Within ωB97X-D3(BJ), the gas-phase ligand exchange Hf(N(CH3)2)3Cp + AlCl3 → Hf(N(CH3)2)2CpCl + Al(N(CH3)2)Cl2 is found to have a Hf–N bond distance (reacting bond, first reactant) of 2.05 Å, a Mayer bond order of the reacting Hf-N bond in the first reactant of 1.04, a Hirshfeld atomic charge on hafnium in reactant 1 of 0.63 e, a d(Al–Cl) of the reacting bond in the second reactant of 2.07 Å, a Mayer bond order of the reacting Al-Cl bond in the second reactant of 1.27 and a charge on the aluminum centre in the second reactant by Hirshfeld partitioning of 0.54 e. the product complex of the gas-phase protolysis Hf(N(CH3)2)3Cp + N2H4 → Hf(N(CH3)2)2(NH2NH)Cp + HN(CH3)2 (multiplicity: singlet) was studied in ωB97X-D3(BJ), where its Hf–N distance (bond broken in the reaction) equals 2.57 Å, its bond order (Mayer) of the Hf–N bond broken on going from reactants to products equals 0.23, its H–N distance (bond broken in the reaction) equals 3.11 Å, its bond order (Mayer) of the H–N bond broken on going from reactants to products equals 0.00, its separation of the hafnium and nitrogen atoms between which the reaction forms a bond equals 2.10 Å and its Mayer bond order of the new Hf–N bond made by the reaction equals 1.31. the second transition state in the aqueous cleavage of the Hf-N bond of Hf(OH)3-NHHf(OH)3 (a cluster model of the oxidised surface of a nitride of Hf) by HF2⁻ (3 further explicit waters, etchant at 1 mol/L, a path on which the metal first binds the new group; at this point: Hf-F forms) was studied in B3LYP-D4/C-PCM, where its Hf-N bond distance (bond to the leaving group) equals 2.288 Å, its magnitude of the imaginary frequency ν‡ equals 124 1/cm, its Hf···F distance for the bond being formed equals 2.745 Å and its angle between the forming bond and the leaving-group bond equals 67 degrees.